Computed values

crystal; symmetry; case; theory; remark; result
OSG network (SiCOH) of composition Si27C18O45H54 with 1.5 silicon atoms per CH3 group; -; reaction Si-O + H2S → Si-SH + H-O of one molecule with one Si-O bond, product of attack on a representative 1.62 Å Si–O bond, attacked Si initially coordinated by 4 O, leaving O by 2 Si at 139° to that bond; r2SCAN+rVV10; the glass is a bond-switching model; "Bader charge of the attacked Si 3.13 e; Bader charge of the leaving O -1.46 e; Bader charge of the molecule's S -0.71 e; Bader charge of the transferred H 0.64 e"
amorphous Al2O3 with 7.2 OH/nm²; -; trimethoxy(phenyl)silane adsorbed, 2.22 nm² slab cell, gas phase at 10 Pa; transition-state theory on optB88-vdW//r2SCAN+rVV10; "not checked against measurements; one patch of a glass that a learned potential made; the slab has a lower form"; log10 of the equilibrium fractional coverage by the intact molecule, ignoring reactions (250 °C) -0.5
cubic SrTiO3; Pm-3m; C on Sr's site, in the growth that favours it most, with chemical potentials relative to the elements of 0 eV for C and -4.75 eV for Sr; r2SCAN with HSE06 band edges; not checked against measurements; "formation energy with Fermi level at valence band top (charge +2) -2.37 eV; formation energy with Fermi level at valence band top (charge 0) 4.05 eV; formation energy with Fermi level in mid gap 0.96 eV"
bare C54-TiSi2(001); -; N atom (bonded to 2 C and Si, and to Ti of the surface) of intact adsorbed SiMe2(NMe2)2, coverage 0.64 per nm²; RPBE ΔSCF on r2SCAN+rVV10 geometries; "its lab check passed, but had no case like this; the thin slab distorts; the surface is metastable, as it has a lower form; the hole is probably overscreened in this small cell"; core-level N 1s binding energy (from the Fermi level, calibrated to one measured line) 399.91 eV
removal of CO from gaseous Ni(CO)2(N2) to leave Ni(CO)(N2); -; -; r2SCAN-D4//ωB97X-D3(BJ); not checked against measurements; bond dissociation energy at 0 K 1.70 eV
Cl substituting for one Si atom at a depth of 3.0 Å in Co/Si-terminated CoSi(100); -; -; BEEF-vdW on rescaled rev-vdW-DF2 geometries; "the same calculation in rev-vdW-DF2 missed its lab check on pure metals; reference state: run without spin, though it may be magnetic"; segregation energy (from the like site 4.4 Å deep, negative if this site is favored) -0.29 eV
quartz (SiO2); No. 154; N at the O position adjacent to an interstitial Cu atom, charge +2, C1 symmetry, local vibrational mode: the only one, in a phonon gap; HSE06 at r2SCAN's lattice; its lab check passed, but had no case like this; harmonic wavenumber 957 cm-1
monoclinic HfO2; -; As at the O position, charge +2, spin 1/2, on the O site with 3 Hf at a mean 2.08 Å, about C1 symmetry, nucleus: O with 1 As at 1.91 Å and 3 Hf at 2.19 to 2.21 Å, 1.91 Å from the atom with the most spin; HSE06 hybrid DFT; this charge is never the stable one; "isotropic ¹⁷O hyperfine coupling a -21.8 MHz; axial ¹⁷O hyperfine coupling b (A∥ = a + 2b) -10.5 MHz; quadrupole coupling eQVzz/h of ¹⁷O -4.43 MHz; field-gradient asymmetry η 0.21; net spin on the atom (in its Voronoi cell) 0.061 electrons; net s spin on the atom (in its PAW sphere) 0.003 electrons"
gas-phase dissociation AlBr3(NCMe) → AlBr3 + MeCN; -; NCMe: acetonitrile; r2SCAN-D4//ωB97X-D3(BJ); not checked against measurements; bond dissociation energy at 0 K 1.23 eV
the aqueous cleavage of the Si-N bond of Si(NH2)2F-NHSiH3 (a cluster model of silicon nitride) by OH⁻; -; 2 further explicit waters, etchant at 1 mol/L, associative path; r2SCAN-D4/SMD//B3LYP-D4; "this method missed its lab check; the change with temperature is unreliable; ωB97M-V's Si-N barriers are far below those from measured etch rates"; log10 of the Eyring rate per bond in s⁻¹ (80 °C, 1 mol/L of etchant) 4.5
the gas-phase ion-pair formation e⁻ + BCl(OH2) → BCl⁻ + H2O⁺ + e⁻; -; -; CCSD(T)//ωB97X-D3(BJ); not checked against measurements; thermochemical threshold energy at 0 K 12.76 eV
aqueous cleavage of the Si-O bond of Si(CH3)(OH)2-OSiH3 (a cluster model of a low-k organosilicate) by NH2OH (by its O); -; 3 additional explicit H₂O, etchant at 1 mol L⁻¹, associative reaction path; r2SCAN-D4/SMD//B3LYP-D4; this method missed its lab check; "Gibbs energy of the reactant complex relative to the separated reactants (25 °C) 11.0 kJ/mol; Gibbs energy of the first transition state relative to the separated reactants (Si-O forms, 25 °C) 47.7 kJ/mol; Gibbs energy of the intermediate relative to the separated reactants (adduct, 25 °C) 45.2 kJ/mol; Gibbs energy of the second transition state relative to the separated reactants (Si-O breaks, 25 °C) 86.1 kJ/mol; Gibbs energy of the product complex relative to the separated reactants (25 °C) 32.6 kJ/mol"